transition-state theory on RPBE//r2SCAN+rVV10 gives the reaction CH3* + H* → CH4(g) (recombinative desorption) at two bonded surface atoms (In-CH3 and N-H) on InN (10-10) surface, otherwise clean (lateral cell area of 1.61 nm²) (remark: r2SCAN+rVV10 missed its lab check on barriers) a log k (base 10, s⁻¹), 400 °C of -3.6, a log k (base 10, s⁻¹), 550 °C of -0.6 and a log k (base 10, s⁻¹), 700 °C of 1.5. r2SCAN on HSE06 geometries gives In on Ga's site next to Zn on Ga's site in wurtzite GaN [P63mc] (charge 0, spin 1/2, about Cs symmetry, nucleus: N with 3 Ga at 1.94 to 1.95 Å and 1 Zn at 2.13 Å, with the most spin) a ¹⁴N quadrupole coupling constant e²qQ/h of 1.37 MHz and a Voronoi spin population of the atom of 0.286 electrons.